First-principles data

crystal & theory & Pugh's ductility index (B/G) & speed of longitudinal sound waves [km s⁻¹] & sound velocity v_T (shear mode) [km s⁻¹] & average elastic wave velocity v_m [km s⁻¹] & Debye temperature θ_D [K] & κ_L,min [W/m-K] \\
\hline
kovdorskite (Mg2(PO4)(OH)·3H2O) & r2SCAN meta-GGA & 1.80 & 6.45 & 3.64 & 4.05 & 591 & 1.8 \\